Simulation summary

| crystal | system | method | remark | out-of-plane IR intensity per cell [km/mol] |
|---|---|---|---|---|
| SiO2(101) (α-cristobalite, 4.9 single silanols/nm²) | band of the O-H stretch of OH bonded to Hf and Si (one mode per cell) at the reacting site before the step O-Hf(OMe)3* + H2O → O-Hf(OH)(OMe)2* + MeOH (earlier: Hf(OMe)4 monomer binds at O-H and loses OMe as MeOH), 1.6 nm² supercell | GGA-PBEsol | not checked against measurements | 36 |